Crystal; Space group; Case; Theory; Remark; Result
beta-Si3N4; -; point defect N_{Si}, total spin moment of 1 μB in the -4 charge state and 0 μB in the -5 charge state; DD-r2SCAN; "one charge is never the lowest (negative U); the same atoms are lower as another defect; an unsure charge correction; such barriers missed their lab check, and real ones can be far lower"; "electron capture barrier E_b (classical, CCD, initial charge state q = -4) 0.02 eV; Marcus barrier for electron capture in charge state -4 0.00 eV"
monoclinic HfO2; P21/c; Na on Hf's site, net spin 1 μB at charge 0 and 0 μB at charge -1, in a metastable form at charge -1; HSE06 hybrid DFT; "the carrier changes its orbital on the way; one vibration describes it poorly; the host also self-traps holes; from an extrapolated curve; such barriers missed their lab check, and real ones can be far lower"; hole capture barrier E_b (classical, CCD, initial charge state q = -1) 0.00 eV